DFT results

Compound	Symmetry	System	measured	Method	Remark	Result
(100) Hg4ZnS5 surface	No. 119	thickness t = 6.1 Å	-	HSE06	-	theoretical direct band gap 1.876 eV
(110) CaPtAs surface	No. 26	thickness t = 7.8 Å	-	HISS	-	theoretical direct band gap 0.608 eV
Cs4Cl3Br	No. 139	-	-	r2SCAN	-	theoretical direct band gap 5.138 eV
AgHg2InS4	Cm	(010) surface, 6.2 Å film	-	HSEsol	-	theoretical direct band gap 2.296 eV
AlP3	-	(10-11)-cut slab, about 10 Å thick, with gallium in place of the outermost aluminum	-	HISS	-	theoretical direct band gap 1.568 eV
(110) zinc cyanamide surface	No. 122	thickness t = 12.4 Å	-	HISS	-	theoretical direct band gap 5.508 eV
GeSi2	P21/m	(100) surface, 11.0 Å film, hydrogen-capped	-	r2SCAN	-	theoretical direct band gap 1.393 eV
(110) KCuH2 surface	No. 12	thickness t = 16.6 Å	-	HSE06	-	theoretical direct band gap 2.790 eV
Bi2Sb4S3Te6	No. 8	isolated sheet, 1-layer-thick film	-	HSE06+D3	-	theoretical direct band gap 1.234 eV
Cd2HgO3	Imm2	(010) surface, 5.4 Å film	-	HSE06	-	theoretical direct band gap 1.374 eV
(11-20) PbGeTeO6 surface	No. 149	thickness t = 10.2 Å	-	HISS+SOC	-	theoretical direct band gap 4.611 eV
BaAgSeF	P4/nmm	(100) surface, 8.6 Å film	-	PBEsol	-	theoretical direct band gap 1.284 eV
(11-20) Cs3F2Cl surface	No. 164	thickness t = 11.0 Å	-	HSE06	-	theoretical direct band gap 5.133 eV
HgZnS2	No. 26	-	-	HSEsol	-	theoretical direct band gap 1.498 eV; harmonic average of the effective mass of holes over crystal directions 0.350 m₀
TlSbO4	Cmmm	-	-	HSE03	-	theoretical direct band gap 0.873 eV
(100) BaCa4Te5 surface	No. 12	thickness t = 13.1 Å	-	HSE06	-	theoretical direct band gap 2.022 eV
(100) PbSn4Se5 surface	No. 12	thickness t = 6.1 Å	-	LDA	doubtful: the cells may differ in a second way, such as a distortion that only some of them made, so their differences needn't come from the stated change	theoretical direct band gap 0.676 eV
Pb5S2I6	No. 12	-	optical gap = 2.0 eV (approximate value, reflection spectra)	HSE12s	-	theoretical direct band gap 2.410 eV; harmonic average of the effective mass of holes over crystal directions 0.715 m₀
InSbS	No. 12	isolated sheet, 1-layer-thick film	-	HSEsol	-	theoretical direct band gap 2.447 eV
Ba2InPbP	-	(010) film, about 10 Å thick (on the ordered crystal's own axes)	-	HSE06	-	theoretical direct band gap 0.465 eV
Pb2CdS3	Cmcm	-	-	HSE12	-	theoretical direct band gap 1.627 eV; harmonic average of the effective mass of holes over crystal directions 0.354 m₀
AgHg2BSe4	I-4	(100) surface, 8.6 Å film	-	r2SCAN	-	theoretical direct band gap 1.132 eV
W2S3Se	No. 7	isolated sheet, 1-layer-thick film	-	r²SCAN+D3(BJ)	-	theoretical direct band gap 1.901 eV
germanium monoxide	No. 29	isolated sheet, 1-layer-thick film	-	HSEsol	-	theoretical direct band gap 4.474 eV; harmonic average of the effective mass of holes over crystal directions 1.869 m₀
BaSe2S	P-421m	(100) surface, 3.5 Å film	-	PBEsol	-	theoretical direct band gap 0.850 eV
Ra2PdO3	Immm	(001) surface, 13.5 Å film	-	HSE06	-	theoretical direct band gap 2.058 eV
(010) CsZnAs surface	No. 12	thickness t = 10.4 Å	-	HSE12s	-	theoretical direct band gap 1.673 eV
CsNa2Bi	Fm-3m	(110) surface, 11.5 Å film	-	r2SCAN	-	theoretical direct band gap 0.438 eV
calcium hexafluorotitanate	No. 225	-	-	HSE12s	-	theoretical direct band gap 7.668 eV
PbGe2Br6	C2/m	sheet, 1 layer	-	LDA	-	theoretical direct band gap 2.557 eV
RbLiPbCl6	P312	-	-	r2SCAN	-	theoretical direct band gap 2.116 eV
CdHgZn3Te5	Cm	(010) surface, 8.8 Å film	-	HSE12s	-	theoretical direct band gap 2.245 eV